DFT results

## Ir in Fm-3m, #225, S interstitial (S_i), in equilibrium with H2S and H2 at 1 bar each, compound phases excluded
DFT-r2SCAN results
remark: not checked against measurements; the small cell strains the interstitial, raising its energy
common logarithm of the equilibrium S-to-host atom ratio in solid solution at 100 °C: -74.0
common logarithm of the equilibrium S-to-host atom ratio in solid solution at 400 °C: -42.4
common logarithm of the equilibrium S-to-host atom ratio in solid solution at 800 °C: -27.6

## Al3Sc in Pm-3m, #221, vacancy-mediated migration of Pd, occupying the Al lattice site, associated with a missing Al atom
PBEsol on r2SCAN geometries results
remark: not checked against measurements; activation energies built on it missed their lab check
activation energy for migration in three dimensions: 1.38 eV
maximum saddle-point energy of the dopant-moving jumps, with the lowest dopant–vacancy pair as zero: 1.38 eV